Calculated properties

Compound & Symmetry & Case & Theory & Remark & Result & measured \\
\hline
Sn2Sc2Te5 & P-3m1 & - & r2SCAN+rVV10 & - & D_calc 5.707 g/cm^3; average nearest-neighbor distance 3.001 angstrom; a-axis length 4.288 angstrom; c lattice constant 17.64 angstrom; average Sc-site bond length (6 nearest neighbors) 2.979 angstrom & - \\
YPdGeSi & Cmcm & +1% biaxial strain in the (010) plane & DFT-r2SCAN & - & cell volume per atom 19 Å³/atom & - \\
Cr3Pd & Pm-3n, no. 223 & - & PET-OMat-S (machine-learned potential) & - & cell volume per atom 13 Å³/atom & - \\
TiNb & Pmmn & - & DFT-PBEsol & - & D_calc 6.885 g/cm^3; average nearest-neighbor distance 2.737 angstrom; a-axis length 3.276 angstrom; b 4.646 angstrom; c lattice constant 8.922 angstrom; Nb-site bond distance averaged over the first neighbor shell 2.917 angstrom & - \\
CHf3Si & Cmcm, no. 63 & -2.4% biaxial (001) strain at constant perpendicular cell length & DFT-PBEsol & - & calculated electronic band gap 0.0 eV & - \\
FeIr4Mg3 & P4/mmm & - & DFT-PBEsol & - & frequency of the lowest Γ-point optical mode (negative values denote imaginary frequencies) 64.26 cm⁻¹ & - \\
Co3N & P6322 & -1.5% biaxial strain in the (11-20) plane & vdW-DF2 & - & magnetization M 0.5 μB per atom & - \\
Sn2Si2CGe3 & Cmm2 & - & vdW-DF-C09 & - & electronic density of states near the Fermi level (within about 0.2 eV) 0.139 states/eV per atom & - \\
SeTe2 & R3m, no. 160 & +2.4% biaxial strain parallel to (0001) & HSE06+D3 & - & calculated minimum vertical band gap 0.967 eV & - \\
Mn2AlIn & P4/mmm & - & SevenNet-0 (machine-learned potential) & without LO-TO splitting & highest Γ-point phonon frequency 257 cm⁻¹ & - \\
Al2Cu4Ni & R-3m, no. 166 & - & DFT (LDA) & - & calculated electronic band gap 0.0 eV & - \\
GeO3Ti & P4mm, no. 99 & under 16 GPa & HSEsol & - & electron effective mass 0.34 m_e & - \\
Hg3MgS2Se2 & R-3m, no. 166 & - & SevenNet-l3i5 (machine-learned potential) & - & frequency of the lowest Γ-point optical mode (negative values denote imaginary frequencies) -60.85 cm⁻¹ & - \\
AsIr2S2Sb & P21, no. 4 & [100]–[010] shear strain: +6.75% & DFT-PBEsol & doubtful & electron effective mass 0.42 m_e & - \\
scheelite-type MoO4Sr & - & under 8 GPa & DFT-HSE06 & - & calculated minimum vertical band gap 5.370 eV & - \\
Bi2HgSn & P42/mmc, no. 131 & - & DFT-r2SCAN & - & electronic density of states near the Fermi level (within about 0.4 eV) 0.523 states/eV per atom & - \\
TiVNb2S8 & P-3m1 & - & rVV10 & without LO-TO splitting & highest Γ-point phonon frequency 388 cm⁻¹ & - \\
O6TaYZr & P-31c, no. 163 & - & SevenNet-l3i5 (machine-learned potential) & without LO-TO splitting & highest Γ-point phonon frequency 711 cm⁻¹ & - \\
C2Hf3In2Zr & P-3m1, no. 164 & P-3m1 configuration, 17% heteroatomic pairs & DFT-PBEsol & - & electronic density of states near the Fermi level (within about 0.4 eV) 0.303 states/eV per atom; total energy with respect to the P3m1-ordered phase 0.030 meV/atom & - \\
RbKBrI & P4/mmm & - & DFT-PBEsol & - & C13 3.53 GPa; C33 29.63 GPa; C44 3.50 GPa; Voigt-Reuss-Hill Poisson ratio ν_VRH 0.285; polycrystalline P-wave velocity 2.554 km s⁻¹; polycrystalline shear wave velocity 1.400 km s⁻¹ & - \\
Al2Cu3 & R-3m, no. 166 & - & HSEsol & - & calculated electronic band gap 0.0 eV & Al2Cu3 (δ): band gap 0 eV (metallic, no gap) \\
C6H28N6S6Ge2 & P-1, no. 2 & - & DFT-HSE06 & - & calculated electronic band gap 3.8 eV & - \\
hexagonal LiO & - & uniaxial ε_[1-100] = +1.5%, ε⊥ = 0 & DFT-PBEsol & - & strong-absorption onset (α = 10 μm⁻¹) 4.134 eV; R at 589 nm 10.87 %; refractive index at 589 nm 1.983; imaginary part of the refractive index at 589 nm 0.025; refractive index at 193 nm 1.837; imaginary part of the refractive index at 193 nm 0.016 & - \\
B6Ga2N5P3 & P3m1, no. 156 & - & DFT-PBEsol & - & E_f -0.4 eV per atom & - \\